When trigonal Pt₂Si in #157 is calculated with GGA-PBEsol, the density of states within about 0.4 eV of the Fermi level is 0.194 states/eV per atom.
We ran r2SCAN+SOC on neutral Va_Ta (site 1 of 2) in tetragonal Ta₃Sn in #123 (32-site supercell) and found that its density of states within about 0.4 eV of the Fermi level is 0.662 states/eV per atom.
We ran HSE on neutral Va_Al (site 2 of 5) in monoclinic Pt₃Cu₂Al₁₀ in #12 (45-atom cell, chemical potentials of the pure elements) (remark: doubtful: it includes the strain energy of another functional's geometry) and found that its formation energy is 2.3 eV.
When monoclinic CaYAl₂Si₂ in #12 is calculated with GGA-PBEsol, the bulk modulus is 72 GPa.
We ran LDA on hexagonal TiCoSi in #189 and found that its density of states within about 0.4 eV of the Fermi level is 0.739 states/eV per atom.
When neutral Va_H (site 1 of 2) in triclinic AgH₂SO₅ in #2 (36-site supercell) is calculated with HSE, the calculated gap between filled and empty levels is 1.762 eV, the net spin moment of the cell is 1 μB and the largest spin moment on one atom is 0.580 μB.
We ran HSE on Li substituting for Mg in MgLaPd4In2 in R-3m (1 in 4) and found that its density of states within about 0.4 eV of the Fermi level is 0.395 states/eV per atom.
We ran r2SCAN+SOC on tetragonal PtPd₃Au₂ in #123 and found that its density of states within about 0.2 eV of the Fermi level is 1.073 states/eV per atom.
We ran HSE on Zn substituting for Al in Y3AlC in Pm-3m (1 in 8) (remark: doubtful: the moment doesn't fit the electron count, so bands are partly filled on this k-mesh) and found that its calculated gap between filled and empty levels is 0.000 eV, its net spin moment of the cell is 1.49 μB and its largest spin moment on one atom is 0.224 μB.
When a (001) thin film of Sc₂GaSn₃ (approximately 8 Å thick, indexed in the ordered unit cell, with Zn on the outermost Sn sites) is calculated with r²SCAN (remark: doubtful), the density of states within about 0.2 eV of the Fermi level is 0.923 states/eV per atom.
We ran r²SCAN on the (101) scheelite-type CaWO₄ surface (4.7 Å thick layer) and found that its mean distance to the nearest neighbour is 1.862 Å, its distance between the film's outermost nuclei is 4.323 Å and its shortest distance between two atoms is 1.772 Å.
We ran r2SCAN+SOC on orthorhombic MnPd₂Pt₂Zn₃ in #47 and found that its density of states within about 0.4 eV of the Fermi level is 0.235 states/eV per atom, its largest spin moment on one atom is 4.127 μB and its largest orbital moment on one atom, in size is 0.028 μB.
When orthorhombic Pd₅Au₃ in #65 is calculated with EAM (force field), the shear modulus (Hill average) is 38.82 GPa, the Young's modulus (Hill average) is 108.6 GPa, the highest zone-centre vibration of the computed cell is 179.6 cm⁻¹, the Poisson's ratio (Hill average) is 0.399, the longitudinal speed of sound in a polycrystal is 3.923 km/s and the transverse speed of sound in a polycrystal is 1.609 km/s.
We ran r²SCAN on rhombohedral CaSn₂Bi₂ in #166 and found that its lattice constant a is 4.540 Å, its lattice constant c is 27.43 Å, its density is 7.075 g/cm³, its mean distance to the nearest neighbour is 3.093 Å and its shortest distance between two atoms is 3.044 Å.
We ran r²SCAN on Sc2Rh4Cu2B in I4/mmm and found that its lattice constant a is 5.720 Å and its lattice constant c is 7.477 Å.
When neutral Ca_Pt in orthorhombic CaMg₂Pt in #62 (32-atom cell, chemical potentials of the pure elements) is calculated with r²SCAN, the formation energy is 4.4 eV.
When Cd_Au (10-fold site) in tetragonal Au₂Cu₂Sn in #107 (1/10 substitution) is calculated with r²SCAN, the substitution energy is 0.2 eV.
When the (010) surface of GaAlBAs3 in Imm2 (11.3 Å film) is calculated with LDA (remark: doubtful: it includes the strain energy of another functional's geometry), the surface energy is 0.8 J/m².
When the (10-10) surface of Ir2B3 in P63/mmc (10.7 Å film) is calculated with HSE12, the density of states within about 0.2 eV of the Fermi level is 0.156 states/eV per atom.
When the (110) surface of CdSnSb2 in I-42d (4.6 Å film) is calculated with SCAN+rVV10, the electron affinity is 4.4 eV.
When a bismuth-for-iridium substitution in IrGe4 in P3121 (1 of 6 replaced) is calculated with rev-vdW-DF2 (remark: doubtful: it includes the strain energy of another functional's geometry), the substitution energy is 3.0 eV.
We ran MACE-MPA-0 (machine-learned potential) on neutral Au_Bi in monoclinic AuAgBiSe₃ in #11 (24-atom cell, chemical potentials of the pure elements) and found that its formation energy is 1.4 eV.
When neutral Cuᵢ in triclinic Sn₂Si₅CGe₆ in #1 (28-atom cell, chemical potentials of the pure elements) is calculated with LDA (remark: doubtful: it includes the strain energy of another functional's geometry), the formation energy is 0.0 eV.
We ran BEEF-vdW on a neutral Ti vacancy in Zr3TiN4 in P-1 (32-atom cell, from the pure elements) (remark: doubtful: it includes the strain energy of another functional's geometry) and found that its formation energy is 2.4 eV.
When a (112̄0) thin film of TiAuAl (about 9 Å thick, with indium in place of the outermost aluminum) is calculated with MVS, the work function is 4.5 eV.
When Mo2S3Te in C2/m is calculated with r2SCAN+D3(BJ)-ATM, the formation energy is -0.8 eV per atom.
We ran optB88-vdW on the (001) orthorhombic LaCrS₃ surface in #62 (6.5 Å thick layer) (remark: doubtful: it includes the strain energy of another functional's geometry) and found that its surface energy is 1.1 J/m².
We ran r²SCAN on the (101̄0) hexagonal TaRu₅ surface in #189 (16.4 Å thick layer) and found that its mean distance to the nearest neighbour is 2.629 Å, its distance between the film's outermost nuclei is 14.99 Å and its shortest distance between two atoms is 2.489 Å.
When tetragonal RuRh₂Pd in #123 is calculated with optB88-vdW (remark: doubtful: it includes the strain energy of another functional's geometry), the formation energy is 0.0 eV per atom.
We ran r²SCAN on C_N (site 5 of 6) in monoclinic TaMo₇N₈ in #8 (1/16 substitution) and found that its lattice constant a is 10.05 Å, its lattice constant b is 5.748 Å, its lattice constant c is 5.637 Å, its mean distance from the doped site to its 6 nearest neighbours is 2.163 Å and its change in volume per atom is 0.066 %.
When orthorhombic FePd₇ in #69 is calculated with r2SCAN+rVV10, the density of states within about 0.4 eV of the Fermi level is 0.876 states/eV per atom, the spin polarisation near the Fermi level is -33.36 % and the largest spin moment on one atom is 3.602 μB.
When trigonal Al₂InB₃P₃Sb₃ in #157 is calculated with BEEF-vdW, the highest zone-centre vibration of the computed cell is 637.6 cm⁻¹ and the energy of mixing from InBPSb and AlBPSb in the P3m1 structure is -4.505 meV/atom.